Computed values

Within MS-PBEl, Na3TaSe4 [I-42m] is found to have a volume per atom of 33 Å³ per atom. hexagonal-diamond germanium [P63/mmc] (-2% uniaxial deformation along [1-100]) was studied in r2SCAN, where its min. optical phonon freq. at Γ (imag. as negative) equals 57.36 cm^-1. Pt2CuAl [Pmmm] was studied in PET-OMAD-S (machine-learned potential) (remark: without LO-TO splitting), where its highest Γ-point phonon frequency equals 292 cm^-1. Within BLYP, Sr2CaMg3 [P4/mmm] is found to have a ΔE_f of -0.1 eV atom⁻¹.